HSE06-D3(BJ)//r2SCAN+rVV10 predicts that the etch reaction AlF3(s) + 3 H(Me2amd)(g) → Al(Me2amd)3(g) + 3 HF(g) (Me2amd = N,N'-dimethylacetamidinate) of AlF3 (bulk) in R-3c (remark: only r2SCAN+rVV10 has a lab check's verdict) has a ΔE_rxn per atom removed (overall reaction) of 3.87 eV.
rev-vdW-DF2//r2SCAN+rVV10 predicts that the reaction Sn* + 4 F* + SiH4(g) → Sn vacancy + SnHF3(g) + SiH3F(g) at a top Sn atom (originally bonded to 6 F) on (001) SnF4 (1.65 nm^2 surface supercell) (remark: r2SCAN+rVV10 missed its lab check on which materials etch) has a ΔE_rxn per atom removed (overall reaction) of 2.25 eV.
RPBE//r2SCAN+rVV10 gives the reaction Zr* + 4 F* + 3 iPrOH(g) → Zr vacancy + ZrF(OiPr)3(g) + 3 HF(g) at a top Zr atom (originally bonded to 6 F) on ZrF4 (β polymorph), (100) surface (1.54 nm^2 surface supercell) (remark: r2SCAN+rVV10 missed its lab check on which materials etch) a ΔE_rxn per atom removed (overall reaction) of 2.22 eV.
r2SCAN+rVV10 predicts that the etch reaction HfF4(s) + CH3OH(g) → HfF3(OCH3)(g) + HF(g) of HfF4 (bulk) in C2/c has a ΔE_rxn per atom removed (overall reaction) of 3.09 eV.
r2SCAN+rVV10 predicts that the reaction Zr* + 4 F* + 2 HCl(g) → ZrF2Cl2(g) + 2 HF(g) at the added Zr atom (originally bonded to 6 F) on β-ZrF4(100) with one added ZrF4 unit (1.54 nm^2 surface supercell) (remark: this method missed its lab check on which materials etch) has a ΔE_rxn per atom removed (overall reaction) of 2.43 eV.
ωB97M-V//r2SCAN+rVV10 gives the reaction In* + 3 F* + 3 Si(CH3)3(OCH3)(g) → In vacancy + In(OCH3)3(g) + 3 SiF(CH3)3(g) at a top In atom (originally bonded to 6 F) on (01-12) InF3 (1.17 nm^2 surface supercell) (remark: r2SCAN+rVV10 missed its lab check on which materials etch) a ΔE_rxn per atom removed (overall reaction) of 4.42 eV.
r2SCAN+rVV10 gives the reaction Ni* + 2 Cl* + 2 H2O(g) → Ni vacancy + Ni(OH)2(g) + 2 HCl(g) at a top Ni atom (originally bonded to 5 Cl) on NiCl2(10-14) (1.44 nm² cell) (remark: this method missed its lab check on which materials etch) a ΔE_rxn per atom removed (overall reaction) of 5.10 eV.
r2SCAN+rVV10 predicts that the reaction In* + 3 HCl(g) + 2 THF(g) → In vacancy holding 3 H + InCl3(THF)2(g) at a top In atom (originally bonded to 5 O) on clean In2O3(111) surface of the bixbyite phase (1.78 nm^2 surface supercell) (remark: not checked against measurements) has a ΔE_rxn per atom removed (overall reaction) of -3.32 eV.
r2SCAN+rVV10 predicts that the reaction Hf* + 4 F* + 3 CH3OH(g) → Hf vacancy + HfF(OCH3)3(g) + 3 HF(g) at a top Hf atom (originally bonded to 5 F and 1 O) on amorphous HfO2 with 6.7 F per nm² (1.19 nm² cell) (remark: this method missed its lab check on which materials etch; one patch of a glass that a learned potential made; the surface is metastable, as it has a lower form) has a ΔE_rxn per atom removed (overall reaction) of 5.63 eV.
rev-vdW-DF2//r2SCAN+rVV10 gives the reaction La* + 3 F* + 2 Hacac(g) → La vacancy + LaF(acac)2(g) + 2 HF(g) at a top La atom (originally bonded to 9 F) on (0001) LaF3 (1.33 nm^2 surface supercell) (remark: r2SCAN+rVV10 missed its lab check on which materials etch) a ΔE_rxn per atom removed (overall reaction) of 4.84 eV.
rev-vdW-DF2//r2SCAN+rVV10 gives the reaction Co* + 2 Cl* + HCOOH(g) → Co vacancy + CoCl(HCOO)(g) + HCl(g) at a top Co atom (originally bonded to 5 Cl) on (10-14) CoCl2 (1.49 nm^2 surface supercell) (remark: r2SCAN+rVV10 missed its lab check on which materials etch) a ΔE_rxn per atom removed (overall reaction) of 2.45 eV.
RPBE//r2SCAN+rVV10 gives the reaction Al* + 3 F* + Si(CH3)3(OCH3)(g) → Al vacancy + AlF2(OCH3)(g) + SiF(CH3)3(g) at a top Al atom (originally bonded to 2 O and 2 F) on amorphous Al2O3 with 7.2 F per nm² (1.11 nm² cell) (remark: r2SCAN+rVV10 missed its lab check on which materials etch; one patch of a glass that a learned potential made; the surface is metastable, as it has a lower form) a ΔE_rxn per atom removed (overall reaction) of 1.65 eV.
r2SCAN+rVV10 gives the reaction Cu* + 2 HCOOH(g) → Cu(HCOO)2(g) + H2(g) at the added Cu atom (originally bonded to 3 Cu) on Cu(111) (one adatom) (1.37 nm^2 surface supercell) (remark: not checked against measurements) a ΔE_rxn per atom removed (overall reaction) of 0.69 eV.
ωB97M-V//r2SCAN+rVV10 gives the etch reaction YF3(s) + Hacac(g) → YF2(acac)(g) + HF(g) of YF3 (bulk) in Pnma (remark: only r2SCAN+rVV10 has a lab check's verdict) a ΔE_rxn per atom removed (overall reaction) of 3.93 eV.
HSE06-D3(BJ)//r2SCAN+rVV10 gives the etch reaction 1/2 Cu2O(s) + HCOOH(g) → Cu(HCOO)(g) + 0.5 H2O(g) of Cu2O (bulk) in Pn-3m (remark: only r2SCAN+rVV10 has a lab check's verdict) a ΔE_rxn per atom removed (overall reaction) of 2.33 eV.
r2SCAN+rVV10 gives the etch reaction GaF3(s) + 2 Hacac(g) → GaF(acac)2(g) + 2 HF(g) of bulk GaF3 in R-3c a ΔE_rxn per atom removed (overall reaction) of 1.80 eV.
RPBE//r2SCAN+rVV10 gives the reaction Zn* + 2 F* + 2 H2O(g) → Zn vacancy + Zn(OH)2(g) + 2 HF(g) at a top Zn atom (originally bonded to 4 F and 1 O) on fluorinated (10-10) facet of wurtzite-phase ZnO carrying 11.9 F per square nanometre (1.34 nm^2 surface supercell) (remark: r2SCAN+rVV10 missed its lab check on which materials etch; the surface is metastable, as it has a lower form) a ΔE_rxn per atom removed (overall reaction) of 2.03 eV.
RPBE//r2SCAN+rVV10 predicts that the etch reaction FeCl2(s) + Hacac(g) → FeCl(acac)(g) + HCl(g) of FeCl2 (bulk) in C2/m (remark: only r2SCAN+rVV10 has a lab check's verdict) has a ΔE_rxn per atom removed (overall reaction) of 0.57 eV.
rev-vdW-DF2//r2SCAN+rVV10 predicts that the etch reaction ZnF2(s) + 2 HI(g) → ZnI2(g) + 2 HF(g) of ZnF2 (bulk) in P42/mnm (remark: only r2SCAN+rVV10 has a lab check's verdict) has a ΔE_rxn per atom removed (overall reaction) of 0.46 eV.
rev-vdW-DF2//r2SCAN+rVV10 gives the reaction Sc* + 3 F* + HBr(g) → Sc vacancy + ScF2Br(g) + HF(g) at a top Sc atom (originally bonded to 5 F) on ScF3(100) (5-fold-coordinated site) (1.62 nm^2 surface supercell) (remark: r2SCAN+rVV10 missed its lab check on which materials etch; the vacancy's form may be peculiar to r2SCAN+rVV10) a ΔE_rxn per atom removed (overall reaction) of 5.18 eV.
HSE06-D3(BJ)//r2SCAN+rVV10 gives the etch reaction TiO2(s) + 4 CH3COOH(g) → Ti(CH3COO)4(g) + 2 H2O(g) of TiO2 (bulk) in P42/mnm (remark: only r2SCAN+rVV10 has a lab check's verdict) a ΔE_rxn per atom removed (overall reaction) of 0.90 eV.
RPBE//r2SCAN+rVV10 gives the reaction Sn* + 4 F* + H2(g) → Sn vacancy + SnHF3(g) + HF(g) at a top Sn atom (originally bonded to 5 O and 1 F) on rutile SnO2(110) fluorinated to a coverage of 9.3 F atoms/nm² (1.29 nm^2 surface supercell) (remark: r2SCAN+rVV10 missed its lab check on which materials etch; sensitive to the slab's thickness) a ΔE_rxn per atom removed (overall reaction) of 2.71 eV.
ωB97M-V//r2SCAN+rVV10 predicts that the reaction Zn* + 2 Cl* + CH4(g) → Zn vacancy + ZnCl(CH3)(g) + HCl(g) at a top Zn atom (originally bonded to 4 Cl) on (100) crystal face of the δ form of ZnCl2 (1.82 nm^2 surface supercell) (remark: r2SCAN+rVV10 missed its lab check on which materials etch) has a ΔE_rxn per atom removed (overall reaction) of 3.87 eV.
HSE06-D3(BJ)//r2SCAN+rVV10 predicts that the reaction Ga* + 3 F* + CO(g) → Ga vacancy + GaF3(CO)(g) at a top Ga atom (originally bonded to 3 F and 2 O) on fluorinated β-Ga2O3(010) with 11.6 F/nm² (1.37 nm^2 surface supercell) (remark: not checked against measurements; the surface is metastable, as it has a lower form) has a ΔE_rxn per atom removed (overall reaction) of 3.80 eV.